Relaxed structures from a DFT study of B on C's site at the perfect 60° dislocation in C (Fd-3m)

They can include metastable forms and reference structures, such as a clean host or a free molecule. Learned potentials proposed many of the starting structures, and made any amorphous part.

The defect in the dipole's cell (BC575, charge -1), relaxed in r2SCAN:
576
Lattice="12.0139 -12.4428 -0.6618 14.2418 12.4428 0.4701 0 0 10.0687" pbc="T T T"
C 15.669 -0.229 -0.067
C 17.022 0.334 -0.081
C 12.978 -10.643 0.024
C 14.507 -10.136 0.042
C 10.18 -2.404 0.029
C 14.499 -2.339 0.019
C 11.556 -1.851 -0.01
C 15.925 -1.786 0.019
C 10.148 -10.102 0.058
C 10.251 -8.561 0.097
C 14.614 -8.585 0.074
C 11.71 -8.05 0.081
C 16.132 -8.09 0.107
C 11.746 -6.507 0.09
C 16.152 -6.507 0.112
C 8.885 -6.011 0.147
C 13.197 -5.985 0.081
C 8.873 -4.509 0.131
C 13.166 -4.431 0.064
C 17.625 -4.369 0.135
C 10.27 -3.951 0.081
C 14.607 -3.898 0.063
C 7.423 -2.122 0.142
C 7.452 -6.493 0.221
C 17.64 -5.976 0.152
C 19.127 -3.815 0.183
B 19.084 -2.141 0.158
C 7.207 -0.683 0.198
C 6.018 -4.046 0.327
C 20.83 -1.655 0.318
C 4.585 -4.474 0.395
C 6.042 -2.59 0.359
C 25.5 -0.262 0.43
C 21.192 -0.125 0.372
C 22.692 0.312 0.435
C 3.331 -1.868 0.522
C 22.932 1.86 0.543
C 3.571 -0.316 0.631
C 0.761 0.253 0.636
C 5.082 0.116 0.695
C 20.216 2.579 0.706
C 20.241 4.035 0.738
C 21.674 4.464 0.67
C 5.439 1.657 0.754
C 18.807 6.483 0.844
C 19.05 0.668 0.868
C 7.204 2.147 0.905
C 18.836 2.109 0.923
C 7.141 3.772 0.883
C 8.644 4.352 0.93
C 17.386 4.499 0.934
C 8.616 5.962 0.913
C 17.374 6.001 0.918
C 10.335 1.778 1.044
C 11.762 2.332 1.046
C 16.078 2.396 1.036
C 11.654 3.891 1.002
C 15.989 3.942 0.985
C 13.095 4.423 1.001
C 13.062 5.977 0.984
C 10.108 6.495 0.953
C 14.514 6.498 0.975
C 14.55 8.042 0.985
C 10.126 8.08 0.958
C 11.646 8.575 0.991
C 16.01 8.552 0.968
C 11.755 10.128 1.023
C 16.114 10.094 1.007
C 13.282 10.634 1.042
C 9.235 -0.342 1.146
C 10.588 0.221 1.131
C 14.701 1.843 1.075
C 13.517 -0.263 1.181
C 17.856 -0.113 1.221
C 14.908 0.283 1.165
C 10.813 -10.629 1.294
C 12.301 -10.117 1.294
C 12.412 -8.57 1.328
C 13.899 -8.058 1.334
C 13.931 -6.501 1.342
C 11 -4.454 1.339
C 15.375 -4.406 1.34
C 12.417 -3.918 1.314
C 12.314 -2.363 1.268
C 16.741 -2.274 1.329
C 9.448 -1.921 1.284
C 13.719 -1.824 1.253
C 9.56 -8.037 1.377
C 9.593 -6.517 1.39
C 18.395 -6.507 1.438
C 11.026 -5.994 1.356
C 15.407 -5.981 1.356
C 8.167 -4.052 1.418
C 16.844 -3.853 1.361
C 8.131 -2.585 1.359
C 18.195 -1.649 1.369
C 6.732 -6.005 1.522
C 6.738 -4.53 1.534
C 19.876 -4.333 1.47
C 21.409 -3.822 1.543
C 21.5 -2.242 1.574
C 23.089 -1.778 1.631
C 20.504 0.522 1.584
C 3.892 -3.943 1.691
C 3.961 -2.426 1.74
C 5.365 -2.014 1.703
C 23.33 -0.233 1.681
C 24.845 0.266 1.703
C 22.278 2.411 1.838
C 7.132 -0.624 1.898
C 5.663 -0.499 1.935
C 1.42 -0.276 1.886
C 2.943 0.224 1.911
C 20.851 1.995 1.872
C 22.36 3.93 1.89
C 3.175 1.766 1.961
C 4.771 2.237 2.009
C 4.851 3.812 2.04
C 6.382 4.308 2.109
C 19.525 4.51 2.054
C 19.527 5.989 2.065
C 8.039 1.679 2.227
C 18.163 2.49 2.239
C 9.421 3.849 2.22
C 18.11 4.004 2.179
C 10.889 4.401 2.242
C 15.257 4.447 2.243
C 10.854 5.974 2.225
C 15.232 5.986 2.226
C 7.869 6.49 2.15
C 12.33 6.493 2.241
C 16.663 6.511 2.191
C 12.361 8.05 2.249
C 16.696 8.027 2.204
C 8.342 0.148 2.303
C 12.538 1.816 2.331
C 16.826 1.902 2.309
C 9.521 2.281 2.26
C 13.942 2.355 2.315
C 13.84 3.91 2.268
C 13.85 8.561 2.255
C 13.961 10.109 2.289
C 15.452 10.62 2.29
C 11.349 -0.29 2.425
C 12.738 0.254 2.409
C 17.105 0.363 2.447
C 12.978 -10.642 2.541
C 14.497 -2.336 2.538
C 11.556 -1.852 2.512
C 15.927 -1.785 2.54
C 15.713 -0.226 2.463
C 10.144 -10.103 2.571
C 14.505 -10.135 2.559
C 10.249 -8.561 2.613
C 14.614 -8.583 2.591
C 11.709 -8.051 2.597
C 16.133 -8.087 2.624
C 11.745 -6.507 2.607
C 16.152 -6.504 2.629
C 13.197 -5.985 2.597
C 13.165 -4.43 2.581
C 17.616 -4.36 2.649
C 10.27 -3.953 2.603
C 14.607 -3.897 2.579
C 10.181 -2.406 2.551
C 7.386 -2.044 2.571
C 7.45 -6.5 2.741
C 8.886 -6.016 2.673
C 17.644 -5.973 2.669
C 8.874 -4.518 2.659
C 19.115 -3.781 2.691
C 19.044 -2.143 2.677
C 6.021 -4.027 2.839
C 20.791 -1.668 2.822
C 4.587 -4.465 2.909
C 6.041 -2.553 2.862
C 25.504 -0.262 2.947
C 21.078 -0.127 2.866
C 22.665 0.314 2.935
C 3.339 -1.869 3.046
C 22.922 1.859 3.054
C 3.596 -0.323 3.164
C 5.183 0.117 3.232
C 0.758 0.253 3.153
C 20.219 2.543 3.238
C 21.672 4.455 3.19
C 5.473 1.659 3.276
C 20.238 4.017 3.261
C 7.199 2.141 3.423
C 7.143 3.772 3.404
C 8.645 4.351 3.45
C 17.384 4.508 3.441
C 8.616 5.959 3.431
C 17.373 6.007 3.426
C 18.809 6.49 3.359
C 18.873 2.034 3.528
C 16.076 2.4 3.55
C 11.652 3.889 3.52
C 15.987 3.945 3.497
C 13.094 4.422 3.519
C 13.062 5.976 3.502
C 10.108 6.495 3.47
C 14.514 6.498 3.493
C 14.551 8.042 3.503
C 10.126 8.08 3.474
C 11.647 8.575 3.509
C 16.011 8.552 3.487
C 11.76 10.127 3.541
C 16.116 10.094 3.529
C 10.542 0.22 3.637
C 10.325 1.775 3.56
C 14.7 1.844 3.588
C 11.758 2.329 3.563
C 13.285 10.633 3.56
C 9.147 -0.363 3.654
C 13.518 -0.262 3.69
C 14.907 0.282 3.675
C 10.809 -10.629 3.81
C 12.3 -10.117 3.811
C 12.411 -8.57 3.845
C 12.418 -3.919 3.831
C 12.314 -2.363 3.785
C 16.735 -2.289 3.84
C 9.429 -1.907 3.793
C 13.717 -1.825 3.769
C 17.914 -0.156 3.799
C 13.899 -8.058 3.851
C 9.564 -8.036 3.896
C 9.596 -6.521 3.908
C 13.93 -6.501 3.859
C 11.027 -5.994 3.874
C 15.406 -5.982 3.874
C 11.002 -4.455 3.857
C 15.371 -4.409 3.857
C 8.148 -4.014 3.92
C 16.838 -3.858 3.879
C 8.095 -2.501 3.861
C 18.221 -1.69 3.877
C 18.394 -6.503 3.954
C 6.732 -5.999 4.035
C 6.734 -4.52 4.045
C 19.875 -4.315 3.988
C 21.408 -3.82 4.058
C 21.489 -2.244 4.089
C 23.087 -1.775 4.139
C 3.9 -3.94 4.21
C 5.409 -2.006 4.228
C 23.318 -0.233 4.189
C 24.841 0.267 4.214
C 20.596 0.489 4.164
C 19.126 0.614 4.201
C 3.982 -2.42 4.262
C 1.417 -0.275 4.397
C 2.933 0.224 4.42
C 20.894 2.004 4.397
C 22.299 2.417 4.36
C 22.367 3.933 4.409
C 5.76 -0.533 4.514
C 3.174 1.767 4.472
C 4.772 2.241 4.523
C 4.852 3.815 4.555
C 6.383 4.311 4.625
C 19.521 4.52 4.566
C 19.527 5.995 4.578
C 18.127 2.575 4.74
C 9.419 3.845 4.738
C 18.091 4.042 4.682
C 10.853 5.973 4.743
C 15.233 5.985 4.743
C 7.866 6.496 4.662
C 16.666 6.507 4.709
C 16.7 8.027 4.722
C 8.038 1.656 4.756
C 12.539 1.816 4.846
C 16.809 1.913 4.815
C 9.519 2.272 4.779
C 13.944 2.355 4.831
C 13.841 3.91 4.785
C 10.888 4.399 4.76
C 15.259 4.447 4.76
C 12.33 6.493 4.758
C 12.361 8.049 4.766
C 13.849 8.561 4.772
C 13.961 10.109 4.806
C 15.449 10.62 4.806
C 11.348 -0.291 4.934
C 8.395 0.105 4.891
C 12.739 0.255 4.918
C 11.555 -1.851 5.024
C 15.669 -0.229 4.968
C 17.022 0.334 4.954
C 12.979 -10.643 5.058
C 10.147 -10.103 5.093
C 14.508 -10.136 5.076
C 10.25 -8.562 5.132
C 14.615 -8.584 5.109
C 11.709 -8.051 5.115
C 16.134 -8.088 5.141
C 11.745 -6.507 5.125
C 16.152 -6.504 5.147
C 13.196 -5.985 5.115
C 13.164 -4.431 5.098
C 10.269 -3.951 5.115
C 14.604 -3.899 5.097
C 10.179 -2.404 5.063
C 14.495 -2.34 5.053
C 15.922 -1.788 5.054
C 8.885 -6.011 5.182
C 17.644 -5.973 5.187
C 8.873 -4.509 5.166
C 17.615 -4.361 5.168
C 19.118 -3.781 5.215
C 19.05 -2.155 5.192
C 7.423 -2.123 5.176
C 7.207 -0.683 5.232
C 7.452 -6.493 5.255
C 20.822 -1.667 5.346
C 4.585 -4.474 5.429
C 6.018 -4.046 5.361
C 6.043 -2.59 5.394
C 21.177 -0.125 5.405
C 25.5 -0.262 5.464
C 22.689 0.307 5.469
C 3.331 -1.868 5.557
C 22.929 1.859 5.577
C 3.571 -0.316 5.665
C 5.083 0.116 5.729
C 0.761 0.254 5.67
C 20.217 2.58 5.74
C 21.674 4.464 5.705
C 5.44 1.658 5.788
C 20.241 4.036 5.773
C 19.051 0.673 5.902
C 7.203 2.147 5.939
C 7.141 3.773 5.918
C 8.615 5.965 5.947
C 18.807 6.483 5.879
C 18.835 2.113 5.958
C 11.654 3.891 6.037
C 15.988 3.942 6.019
C 8.644 4.352 5.965
C 13.095 4.423 6.036
C 17.386 4.5 5.968
C 13.063 5.977 6.019
C 17.374 6.001 5.952
C 10.107 6.496 5.987
C 14.515 6.499 6.009
C 14.551 8.042 6.019
C 10.124 8.081 5.993
C 11.645 8.576 6.025
C 16.01 8.553 6.002
C 16.114 10.094 6.041
C 10.335 1.778 6.079
C 14.701 1.843 6.109
C 11.761 2.332 6.08
C 16.078 2.397 6.07
C 11.754 10.128 6.058
C 13.283 10.634 6.076
C 9.235 -0.343 6.18
C 13.516 -0.263 6.215
C 17.861 -0.112 6.242
C 10.588 0.221 6.166
C 14.908 0.283 6.199
C 10.812 -10.629 6.328
C 12.301 -10.117 6.329
C 12.417 -3.919 6.349
C 12.312 -2.363 6.302
C 9.448 -1.922 6.319
C 13.716 -1.825 6.286
C 12.411 -8.57 6.362
C 13.899 -8.058 6.368
C 9.559 -8.037 6.412
C 9.593 -6.517 6.425
C 13.93 -6.501 6.376
C 11.025 -5.994 6.391
C 15.406 -5.981 6.391
C 11 -4.454 6.374
C 15.371 -4.407 6.374
C 16.84 -3.854 6.396
C 8.131 -2.585 6.394
C 16.737 -2.28 6.354
C 18.221 -1.667 6.372
C 18.394 -6.504 6.472
C 19.874 -4.317 6.51
C 8.167 -4.052 6.452
C 6.732 -6.005 6.556
C 6.738 -4.53 6.568
C 21.408 -3.822 6.58
C 21.488 -2.248 6.613
C 20.5 0.523 6.621
C 3.892 -3.943 6.726
C 5.365 -2.014 6.737
C 23.088 -1.776 6.662
C 23.328 -0.233 6.715
C 24.845 0.266 6.737
C 3.961 -2.426 6.774
C 7.132 -0.624 6.933
C 1.42 -0.276 6.92
C 2.943 0.224 6.945
C 20.85 1.996 6.906
C 22.278 2.41 6.872
C 22.36 3.93 6.924
C 5.663 -0.499 6.969
C 3.176 1.766 6.995
C 4.771 2.237 7.044
C 4.852 3.813 7.074
C 6.383 4.308 7.143
C 19.525 4.51 7.089
C 19.527 5.989 7.099
C 18.11 4.004 7.214
C 7.866 6.494 7.179
C 16.663 6.511 7.226
C 16.696 8.027 7.238
C 8.342 0.148 7.337
C 8.039 1.679 7.261
C 16.827 1.9 7.338
C 9.521 2.28 7.294
C 13.943 2.355 7.349
C 18.163 2.491 7.273
C 9.421 3.848 7.253
C 13.84 3.91 7.302
C 10.889 4.401 7.276
C 15.257 4.447 7.277
C 10.853 5.974 7.26
C 15.232 5.986 7.26
C 12.33 6.493 7.274
C 12.361 8.05 7.283
C 13.85 8.561 7.289
C 13.962 10.109 7.323
C 15.453 10.62 7.324
C 12.738 0.254 7.444
C 12.538 1.816 7.365
C 11.556 -1.852 7.546
C 11.349 -0.29 7.459
C 15.714 -0.226 7.495
C 17.108 0.362 7.478
C 12.978 -10.642 7.575
C 10.144 -10.103 7.605
C 14.505 -10.135 7.593
C 10.249 -8.561 7.647
C 14.614 -8.583 7.626
C 11.709 -8.051 7.631
C 11.745 -6.507 7.641
C 13.197 -5.985 7.632
C 13.165 -4.43 7.615
C 10.27 -3.953 7.637
C 14.606 -3.897 7.614
C 10.181 -2.406 7.585
C 14.497 -2.336 7.567
C 7.386 -2.044 7.606
C 15.927 -1.785 7.572
C 16.133 -8.087 7.658
C 16.152 -6.504 7.664
C 8.886 -6.016 7.708
C 17.644 -5.973 7.704
C 8.874 -4.518 7.693
C 17.616 -4.36 7.686
C 19.114 -3.781 7.732
C 19.041 -2.143 7.703
C 7.45 -6.5 7.775
C 4.587 -4.465 7.944
C 6.021 -4.027 7.873
C 6.041 -2.553 7.896
C 20.791 -1.667 7.86
C 21.077 -0.127 7.904
C 25.504 -0.262 7.981
C 22.665 0.314 7.97
C 3.339 -1.869 8.08
C 22.922 1.859 8.088
C 3.596 -0.323 8.199
C 0.758 0.253 8.187
C 21.672 4.455 8.225
C 5.183 0.117 8.266
C 5.473 1.659 8.311
C 20.218 2.543 8.273
C 20.238 4.017 8.295
C 7.143 3.771 8.438
C 18.809 6.49 8.393
C 7.199 2.141 8.457
C 15.988 3.944 8.531
C 8.645 4.35 8.481
C 17.385 4.508 8.475
C 8.616 5.959 8.463
C 13.062 5.976 8.536
C 17.373 6.007 8.461
C 10.108 6.495 8.504
C 14.515 6.498 8.527
C 14.551 8.042 8.537
C 10.126 8.08 8.511
C 11.647 8.575 8.542
C 16.011 8.552 8.521
C 10.325 1.775 8.594
C 14.701 1.844 8.622
C 18.873 2.032 8.562
C 11.758 2.328 8.597
C 16.077 2.398 8.583
C 11.652 3.889 8.554
C 13.094 4.422 8.553
C 11.76 10.126 8.574
C 16.116 10.094 8.563
C 13.285 10.633 8.592
C 9.147 -0.363 8.689
C 13.519 -0.262 8.724
C 10.542 0.219 8.671
C 14.908 0.282 8.709
C 10.809 -10.629 8.844
C 12.3 -10.117 8.845
C 12.315 -2.363 8.819
C 9.429 -1.907 8.827
C 13.719 -1.824 8.802
C 17.906 -0.155 8.818
C 12.411 -8.57 8.879
C 13.899 -8.058 8.885
C 9.564 -8.036 8.93
C 9.597 -6.52 8.943
C 13.93 -6.501 8.893
C 11.027 -5.994 8.908
C 15.406 -5.982 8.909
C 11.002 -4.455 8.891
C 15.374 -4.408 8.892
C 12.419 -3.919 8.866
C 16.841 -3.856 8.915
C 8.095 -2.501 8.895
C 16.737 -2.281 8.863
C 18.194 -1.67 8.882
C 18.394 -6.506 8.988
C 19.876 -4.332 9.028
C 8.148 -4.014 8.954
C 6.732 -5.999 9.069
C 6.734 -4.521 9.08
C 21.409 -3.821 9.095
C 21.5 -2.24 9.13
C 3.9 -3.94 9.244
C 23.088 -1.777 9.169
C 23.32 -0.233 9.223
C 24.841 0.267 9.248
C 20.598 0.487 9.202
C 19.125 0.609 9.235
C 3.982 -2.42 9.296
C 5.409 -2.006 9.262
C 1.416 -0.275 9.432
C 20.894 2.002 9.431
C 22.299 2.417 9.394
C 22.368 3.933 9.443
C 5.759 -0.533 9.548
C 2.933 0.224 9.454
C 3.174 1.767 9.506
C 4.772 2.241 9.557
C 4.851 3.814 9.59
C 19.521 4.519 9.6
C 19.527 5.995 9.612
C 18.092 4.041 9.716
C 6.382 4.31 9.659
C 7.869 6.49 9.691
C 16.666 6.507 9.744
C 8.038 1.657 9.79
C 16.809 1.911 9.85
C 9.519 2.273 9.813
C 18.128 2.573 9.774
C 9.419 3.845 9.771
C 13.842 3.91 9.82
C 10.888 4.399 9.794
C 15.259 4.446 9.795
C 10.853 5.972 9.777
C 15.233 5.985 9.778
C 12.33 6.493 9.792
C 12.361 8.049 9.8
C 16.7 8.027 9.757
C 13.849 8.561 9.806
C 13.96 10.109 9.84
C 15.449 10.62 9.84
C 8.395 0.105 9.925
C 12.539 1.816 9.881
C 13.945 2.355 9.865
C 11.349 -0.291 9.968
C 12.74 0.255 9.952
